Calculated properties

| crystal | case | theory | remark | result |
|---|---|---|---|---|
| OH-terminated α-cristobalite SiO$_{2}$(101), 4.9 single SiOH/nm² | reaction O-H* + O-HfCl3* → (O)2HfCl2* + HCl (later ligand exchange; following O-H* + HfCl4 → O-HfCl3* + HCl; the grafted Hf is bonded to one O and one OH of the surface), 1.63 nm² supercell | transition-state theory on rev-vdW-DF2//r²SCAN+rVV10 | r2SCAN+rVV10 missed its lab check on barriers | common logarithm of the reaction rate constant over the barrier (s⁻¹) at T = 100 °C 6.4; common logarithm of the reaction rate constant over the barrier (s⁻¹) at T = 200 °C 7.8; common logarithm of the reaction rate constant over the barrier (s⁻¹) at T = 300 °C 8.7; common logarithm of the reaction rate constant over the barrier (s⁻¹) at T = 400 °C 9.4 |
| amorphous multicomponent oxide with In, Ga and Zn cations in a mole ratio of 1:3:2 | O atom (bonded to 3 Ga; 3.12 Å from the defect) at interstitial H (charge -1; as a hydroxyl; nearest metals Ga at 2.4 Å, Zn at 2.7 Å, Ga at 2.9 Å, In at 3.1 Å and In at 3.2 Å) | DFT-r2SCAN | not checked against measurements; a learned potential made the glass; metals trap two of the electrons, and in HSE06 such forms are almost never as stable as charge +1; includes a lasting rearrangement of the glass; without the cell's charged background, about 0.2 eV higher per unit of positive charge; with the core hole its sign may differ | O 1s binding energy shift without final-state effects, relative to the O average in the defect-free film 0.56 eV; defect-induced initial-state shift in the O 1s binding energy of the same atom -0.18 eV |
| cubic GaAs | Ga vacancy next to an O-on-As substitution, charge -2, atom: As with 3 Ga at 2.41 to 2.42 Å, 2.2 Å from the defect | r²SCAN ΔSCF | such values missed their lab check; one k-point can split like atoms by about 0.3 eV | As 3d XPS chemical shift relative to the defect-free host -1.16 eV; initial-state component of the arsenic 3d XPS chemical shift, referenced to the defect-free host -1.16 eV; core-hole screening component of the arsenic 3d XPS chemical shift vs. the defect-free crystal 0.00 eV |
| gas-phase IrCl₃ + CH₃ → IrCl₂ + CH₃Cl abstraction transition state | quartet path | ωB97X-D3(BJ) | - | d(Ir–Cl) of the breaking bond 2.42 Å; Ir–Cl Mayer BO (bond being broken) 0.59; forming C–Cl bond length 2.12 Å; Mayer bond order (MBO) of the C–Cl bond being formed 0.57 |
| gas-phase abstraction Ru(PhEt)(chd) + CH3 → Ru(cyclo[C(CHCH3)CHCHCHCHCH])(chd) + CH4 | PhEt: ethylbenzene, chd: 1,3-cyclohexadiene | ωB97X-D3(BJ) | - | ΔS$_{r}$(T = 298 K, P = 1 bar) -1.7 J/(mol K); reaction zero-point energy change ΔE$_{ZPE}$ 2.7 kJ/mol |
| amorphous InGaZnO4 | H atom (neighbours In at 1.89 Å (which has 4 O), In at 1.98 Å (5 O); nearest O at 2.57 and 2.62 Å) at interstitial H (charge -1; as H on metal; nearest metals In at 1.9 Å, In at 2.0 Å, Ga at 3.2 Å, Ga at 3.3 Å and Ga at 3.4 Å) | LAK on r²SCAN geometries | such values missed their lab check, which had only other elements; a learned potential made the glass; usually not the lowest form at this charge; includes a lasting rearrangement of the glass | ²H quadrupolar coupling constant (C_Q) 0.063 MHz; EFG asymmetry parameter η 0.16 |
| polar Pca2₁ phase of ZrO$_{2}$ with 3.12 cat.% Zn and compensating vacancies on 1.56% of O sites | coherently strained (001) film, 0% biaxial, disorder represented by one Zr$_{31}$ZnO$_{63}$ quasirandom cell, single ferroelectric domain, 1-axis long, 3-axis parallel to the fluorite-referenced polarization | r²SCAN+rVV10 | not checked against measurements | elastic stiffness C$_{44}$ 80 GPa; elastic stiffness C$_{55}$ 79 GPa; elastic stiffness C$_{66}$ 114 GPa |
| elementary step MoO$_{2}$(NH)* → MoO$_{2}$N* + H* on β-Mo$_{2}$N(001) (Mo/N termination) | - | optB88-vdW//rev-vdW-DF2 | this method puts whole depositions too far uphill | reaction energy with each species adsorbed separately 0.05 eV |
| CHCHCHCH(a) → CHCHCH(a) + CH(a), TiN(100), N/Ti termination | - | harmonic transition-state theory on r²SCAN+rVV10//rev-vdW-DF2 | the same calculation in rev-vdW-DF2 missed its lab check on barriers | log10 of the forward rate coefficient in s⁻¹ at 200 °C -8.8; log10 of the forward rate coefficient in s⁻¹ at 300 °C -5.3; log10 of the forward rate coefficient in s⁻¹ at 400 °C -2.7; log10(k$_{rev}$/s⁻¹) at 300 °C, per site at unit coverages 6.5 |
| solid Ti(dme)Cl4 | molecular crystal, SG I$\bar{4}$2d, 4 f.u./primitive cell | rev-vdW-DF2 | this method missed its lab check on differences between like compounds; this functional's sublimation energies depend on the pseudopotentials | ΔE$_{sub}$ (static, no vibrations) 120.3 kJ/mol; latent heat of sublimation at 298 K, estimated by subtracting 2RT from the static energy 115.4 kJ/mol; E$_{coh}$ (relative to isolated molecules at the in-crystal geometry) 128.6 kJ/mol; negative of the intramolecular strain energy in the crystal -8.2 kJ/mol |
| antiperovskite La$_{3}$AlC | geometry optimized at the r²SCAN level | DFT-PBEsol | - | ρ₀λ figure of merit in the constant-mean-free-path approximation 22.7 ×10⁻¹⁶ Ω m² |
| transfer of one fluorine atom from adsorbed Al(N(CH$_{3}$)$_{2}$)F$_{2}$ to the Al/Ir-terminated IrAl(110) surface leaving adsorbed Al(N(CH$_{3}$)$_{2}$)F | - | r²SCAN+rVV10//rev-vdW-DF2 | this method puts whole depositions too far uphill | reaction energy with each species adsorbed separately 0.87 eV |